Computed values

- HgMg3S4 (P-43m), P = 1 GPa: PET-MAD-S 1.6 (machine-learned potential) volume 23.1 Å³/atom
- H5NaRb4 (R-3m): BLYP volume 25.8 Å³/atom
- AlAsIn4Sb4 (R3m): PET-MAD-S 1.6 (machine-learned potential) volume 32.4 Å³/atom
- In2HfBr6 (C2/m): GAM volume 36.6 Å³/atom